With r²SCAN+rVV10 on rescaled rev-vdW-DF2 geometries, we obtain for outward diffusion of chlorine at the Si/Ti-terminated C54-TiSi2(131) surface (axes a < b < c, 1.4 Cl atoms/nm², from its most stable site 2.15 to 4.3 Å deep to that on the surface) (remark: not checked against measurements; a host atom moved far off its site; metastable, as a structure with a displaced host atom lies over 1 eV lower; the saddle leads to a state with a displaced host atom; not the effective barrier, as the route passes a lower minimum that would trap the atom) an E_TS − E_IS without zero-point energy of 0.10 eV.